Q: What does HSE give for Ba on Hf's site next to W on Hf's site in monoclinic HfO2 (P21/c) (charge -2, spin 1, about C1 symmetry, nucleus: Hf with 7 O at 2.05 to 2.25 Å, 3.46 Å from the atom with the most spin) (remark: hardly checked against measurements for such a metal; the isotropic part lacks core polarization)?
A: The hafnium-177 hyperfine interaction tensor eigenvalue closest to zero is 4.81 MHz, the principal component of A(¹⁷⁷Hf) with the second-largest magnitude is 5.21 MHz and the largest-magnitude principal value of the ¹⁷⁷Hf hyperfine tensor is 5.66 MHz.